With r²SCAN+U, we obtain for the (110) surface of BaCrF5 (space group P212121) (ending in half a plane of F over half a plane of F and F, from the bulk band edges) a valence band maximum below the vacuum level of 7.29 eV. Calculations on the (10-1) surface of Sr2AlGeP (space group P21/m) (ending in Ge over Sr, from the bulk band edges) with hybrid DFT (HSE06) yield a valence band maximum below the vacuum level of 3.24 eV. Calculations on a (001)-oriented surface of orthorhombic MgBaSi (space group Pnma) (top layer Ba, then Si, from the bulk band edges) with DFT (r2SCAN) yield a valence band maximum below the vacuum level of 1.93 eV. Calculations on a (210)-oriented surface of cubic Zn3MgS4 (space group P-43m) (top layer Mg (out of MgZn), then a half layer of S, a half layer of Zn and 2 S, from the bulk band edges) with hybrid DFT (HSE06) yield a valence band maximum below the vacuum level of 6.83 eV. Calculations on the (110) surface of YMgScSe4 (space group Imma) (ending in half a plane of Mg over Se, from the bulk band edges) with hybrid DFT (HSE06) yield a valence band maximum below the vacuum level of 5.98 eV. With r²SCAN+rVV10, we obtain for a (001)-oriented surface of orthorhombic CuLaBaSe3 (space group Pnma) (top layer Ba, then Se, from the bulk band edges) a valence band maximum below the vacuum level of 2.97 eV. Calculations on a (01-12)-oriented surface of rhombohedral VKCs2F6 (space group R-3m) (top layer F, then 2 Cs, from the bulk band edges) with r²SCAN+U yield a valence band maximum below the vacuum level of 3.78 eV. With hybrid DFT (HSE06), we obtain for a (110)-oriented surface of tetragonal ZnSr2N2 (space group I4/mmm) (top layer ZnSr2N2, then ZnSr2N2, from the bulk band edges) a valence band maximum below the vacuum level of 3.62 eV. Calculations on the (010) surface of GaAlO3 (space group Pna21) (ending in 2 O over Ga, from the bulk band edges) with DFT (r2SCAN) yield a valence band maximum below the vacuum level of 8.30 eV. Calculations on a (01-11)-oriented surface of trigonal Nb2ZnSr3O9 (space group P-3m1) (top layer Sr3O3, then ZnNb2O6, from the bulk band edges) with DFT (r2SCAN) yield a valence band maximum below the vacuum level of 4.49 eV. Calculations on a (110)-oriented surface of orthorhombic NaGe3P3 (space group Pmc21) (top layer P, then Na, from the bulk band edges) with DFT (r2SCAN) yield a valence band maximum below the vacuum level of 4.84 eV. Calculations on a (100)-oriented surface of double perovskite MgBa2TeO6 (top layer O, then 2 Ba, from the bulk band edges) with hybrid DFT (HSE06) yield a valence band maximum below the vacuum level of 4.89 eV. With hybrid DFT (HSE06), we obtain for a (101)-oriented surface of tetragonal MnNdPO (space group P4/nmm) (top layer P, then MnO, from the bulk band edges) (remark: 4f levels left out) a valence band maximum below the vacuum level of 5.17 eV. With hybrid DFT (HSE06), we obtain for a (0001)-oriented surface of rhombohedral Ga2CaAs2O7 (space group R32) (top layer a half layer of Ca, then 3 O, from the bulk band edges) a valence band maximum below the vacuum level of 5.54 eV. Calculations on the (001) surface of CaV3O8 (space group C2/m) (ending in half a plane of Ca over O, from the bulk band edges) with hybrid DFT (HSE06) yield a valence band maximum below the vacuum level of 6.23 eV. Calculations on a (010)-oriented surface of orthorhombic HfSiTe4 (space group Cmc21) (top layer Te, then Te and Te, from the bulk band edges) with hybrid DFT (HSE06) yield a valence band maximum below the vacuum level of 4.77 eV. Calculations on a (01-120)-oriented surface of rhombohedral Cd5Te4S (space group R3m) (top layer Cd5Te4S, then Cd5Te4S, from the bulk band edges) with hybrid DFT (HSE06) yield a valence band maximum below the vacuum level of 5.62 eV. Calculations on the (311) surface of Sr2AlSbO6 (space group Fm-3m) (ending in half a plane of Sb over SrO3, from the bulk band edges) with DFT (r2SCAN) yield a valence band maximum below the vacuum level of 5.41 eV. Calculations on a (110)-oriented surface of orthorhombic ZnMgSe2 (space group Pmn21) (top layer ZnMgSe2, then ZnMgSe2, from the bulk band edges) with r²SCAN+rVV10 yield a valence band maximum below the vacuum level of 6.25 eV. With DFT (r2SCAN), we obtain for a (001)-oriented surface of beta-CdP2 (space group P43212) (top layer Cd, then P, from the bulk band edges) a valence band maximum below the vacuum level of 4.79 eV. Calculations on the (100) surface of Ca4SiN4 (space group P21/c) (ending in Ca over N, from the bulk band edges) with hybrid DFT (HSE06) yield a valence band maximum below the vacuum level of 3.09 eV. With hybrid DFT (HSE06), we obtain for the (10-1) surface of CaS3O10 (space group P21/c) (ending in half a plane of O over half a plane of O, O, S3O2, CaO4, 2 O, CaO4, S3O2, O and 2 O, from the bulk band edges) a valence band maximum below the vacuum level of 9.62 eV. Calculations on a (100)-oriented surface of β-NaFeO2-type ZnGeN2 (top layer ZnGeN2, then ZnGeN2, from the bulk band edges) with DFT (r2SCAN) yield a valence band maximum below the vacuum level of 6.14 eV. Calculations on the (001) surface of Ba2CrO4 (space group Pnma) (ending in Ba over 2 O, from the bulk band edges) with hybrid DFT (HSE06) yield a valence band maximum below the vacuum level of 3.35 eV. Calculations on a (110)-oriented surface of Th3P4-type Zr3N4 (top layer a half layer of Zr, then ZrN, from the bulk band edges) with DFT (r2SCAN) yield a valence band maximum below the vacuum level of 2.93 eV. Calculations on a (10-10)-oriented surface of hexagonal MgRbCl3 (space group P63/mmc) (top layer Rb2Cl2, then 2 Cl, from the bulk band edges) with hybrid DFT (HSE06) yield a valence band maximum below the vacuum level of 7.18 eV. With DFT (r2SCAN), we obtain for the (011) surface of RbCON4H (space group P-1) (ending in N over N and N, from the bulk band edges) a valence band maximum below the vacuum level of 6.18 eV. Calculations on a (01-1)-oriented surface of triclinic K2CdCr2O8·2H2O (space group P-1) (top layer KH, then O, from the bulk band edges) with hybrid DFT (HSE06) yield a valence band maximum below the vacuum level of 6.78 eV. Calculations on the (014) surface of PtSi3P2 (space group P1) (ending in Si0.5P0.5 (out of PtSi3P2) over PtSi3P2, from the bulk band edges) with DFT (r2SCAN) yield a valence band maximum below the vacuum level of 5.51 eV. Calculations on the (101) surface of AgBi2F12 (space group P-1) (ending in F over F and F, from the bulk band edges) with hybrid DFT (HSE06) yield a valence band maximum below the vacuum level of 10.71 eV. Calculations on a (10-1)-oriented surface of monoclinic ZnBa2SbP (space group P21/m) (top layer Sb, then Ba, from the bulk band edges) with r²SCAN+rVV10 yield a valence band maximum below the vacuum level of 3.18 eV. Calculations on a (10-11)-oriented surface of hexagonal AlInO3 (space group P63/mmc) (top layer a half layer of In, then 2 O, from the bulk band edges) with DFT (r2SCAN) yield a valence band maximum below the vacuum level of 5.82 eV.